Calculated properties

PET-OMat-S (machine-learned potential) run on Hf-Ir-Zn compound Hf2Ir2Zn in P4/mbm, No. 127 finished: frequency of the lowest Γ-point optical mode (negative values denote imaginary frequencies) = -62.57 cm⁻¹
r2SCANh run on potassium cadmium tin iodide (K2CdSnI6) in R3, No. 146, biaxially strained by +1% in the (0001) plane finished: calculated Eg (direct) = 2.443 eV
DFT-PBEsol run on Al4N2AsSb in Pmm2, +2% biaxial strain in the (100) plane finished: density of states N(E) averaged over approximately EF ± 0.2 eV = 0.233 states/eV per atom
DFT-r2SCAN run on In4SeS in Amm2, +1.5% biaxial strain in the (001) plane finished: maximum first-shell bond length around indium = 3.194 Å, εzz (z normal to the (001) plane) = -1.020 %
DFT-HSE06 run on Au-Ag compound Au8Ag in I4/mmm, No. 139 finished: density of states N(E) averaged over approximately EF ± 0.2 eV = 0.235 states/eV per atom
SevenNet-l3i5 (machine-learned potential) run on LaB6 (lanthanum hexaboride) in Pm-3m, No. 221 finished: polycrystalline longitudinal sound velocity = 7.836 km/s, transverse acoustic velocity vT in polycrystalline form = 4.237 km/s, elastic-constant Debye temperature TD = 648.1 K [experiment: Debye temperature 438 K (calorimetric)]
DFT (LDA) run on titanium tantalum cadmium carbide (Ti3TaCd2C2) in P3m1, No. 156 finished: calculated energy gap = 0.0 eV
TASK run on LiFeHfTiO6 in R3, No. 146 finished: highest spin magnetic moment among all atomic sites = 4.227 μ_B
DFT-r2SCAN run on FePt3Ni12 in P4/mmm, at 4 GPa finished: length of lattice vector a = 3.582 Å, lattice parameter c = 14.26 Å, density = 12.21 g/cm^3, average nearest-neighbor distance ⟨dNN⟩ = 2.503 Å, shortest bond length from Pt to its first coordination sphere = 2.533 Å, maximum first-shell bond length around platinum = 2.568 Å
TPSSh run on InSH in Pm, No. 6, under uniaxial strain of +1% in the [001] direction finished: calculated Eg (direct) = 2.442 eV
HSE06+D3 run on C4F6 in R-3m, No. 166, biaxially strained by +3% in the (0001) plane finished: calculated Eg (direct) = 7.753 eV, E_strained − E_unstrained = -0.455 meV/atom, avg. in-plane stress (+ = tension) = 0.430 GPa
MACE-MPA-0 (machine-learned potential) run on beryllium magnesium oxide (BeMgO2) in I-42d, No. 122 finished: volume = 9 A^3/atom